DFT results

MgIn2SnO6 [R3], carriers: holes / PBEsol, with HSE06's band energies / hole mobility from full matrix elements, along the best axis: 6 cm²/(V s) / hole mobility in the basal plane, where the crystal is tetragonal, trigonal or hexagonal: 6 cm²/(V s) / hole mobility along c, where the crystal is tetragonal, trigonal or hexagonal: 6 cm²/(V s) / weighted hole mobility, the mobility times the density-of-states mass to the power 3/2: 150 cm²/(V s) / momentum relaxation time of holes: 10 fs / size of the Seebeck coefficient with 10¹⁸ holes per cm³, by that model: 720 μV/K